Q: What does GGA-PBEsol give for NbCrTe5 (space group P21/m)?
A: The aggregate compressional wave velocity VP is 2.959 km/s, the vt (polycrystal) is 1.653 km/s and the θD^el is 184.7 K.